First-principles data

(110)-oriented tetragonal Mg3AuZn2 surface [P4/mmm], t_film = 9.3 Å | LDA (VWN) (remark: doubtful) | density of states within about 0.2 eV of the Fermi energy: 0.364 states/eV per atom
Ti [P6/mmm], (10-11) surface, 11.4 Å film | r2SCAN | workfunction: 4.0 eV [experimental value: Ti (P63/mmc): work function = 4.17 eV (photoelectric)]
CoNi3Ge2Si2 [Amm2], Ir substituting for Co, 1 in 4 | N12 | substitution energy E_sub: 0.2 eV
(10-10)-oriented hexagonal La6In2Sb surface [P-62m], t_film = 22.6 Å | HSE06 | workfunction: 2.9 eV
In2Ga5P4As3 [Cm], Sn substituting for Ga (site 2 of 5), 1 in 10 | r2SCAN+D3(BJ) (remark: doubtful) | substitution energy E_sub: 1.8 eV
orthorhombic Y4PtAl3 [Pmm2], substitutional Ga impurity at the Pt site (Ga_Pt), 1 out of 4 | PBEsol | density of states within about 0.4 eV of the Fermi energy: 0.867 states/eV per atom
tetragonal Hf12TiAl3 [P4/mmm], substitutional Cd impurity at the Al site (Cd_Al) (site 1 of 2), 1 out of 6 | PBEsol | density of states within about 0.4 eV of the Fermi energy: 0.964 states/eV per atom
triclinic PdAu7Ag4 [P-1], neutral Au vacancy (V_Au) (site 2 of 4), 24-atom cell, μi = μi(pure element) | HSE06 (remark: doubtful: it includes the strain energy of another functional's geometry) | E_f: 0.9 eV
Ir2Si [Pnma], (100) surface, 5.3 Å film | PET-MAD-S 1.6 (machine-learned potential) | surface energy per unit area: 2.4 J/m2
orthorhombic ordered GaSb0.5As0.5 [Cmmm] | CHGNet 0.3.0 (machine-learned potential) | atomic volume: 28 Å³ per atom
InAl5N3As3 [Cm] | LDA | calculated ε(lowest unoccupied) − ε(highest occupied): 0.000 eV
BiSb3Se4Te2, substitutional As impurity at the Te site (As_Te) (next to 1 Bi and 5 Sb) in a sheet, 1 out of 4 | PBEsol (remark: doubtful: the moment doesn't fit the electron count, so bands are partly filled on this k-mesh) | calculated largest energy gap near the Fermi level: 0.663 eV | calculated ε(lowest unoccupied) − ε(highest occupied): 0.000 eV